At the r²SCAN level, a Zn atom (bonded to 4 O; 3.68 Å from the defect) at interstitial H (charge -1; as H on metal; nearest metals In at 1.8 Å, Zn at 2.7 Å, In at 2.8 Å, Zn at 2.9 Å and Zn at 2.9 Å) in amorphous ternary oxide containing indium and zinc in a mole ratio of 1 to 5 (remark: such values missed their lab check; a learned potential made the glass; usually not the lowest form at this charge; includes a lasting rearrangement of the glass; the sign means little, as η is near 1) shows a ⁶⁷Zn C_Q of 7.0 MHz and a quadrupolar asymmetry parameter η_Q of 0.92.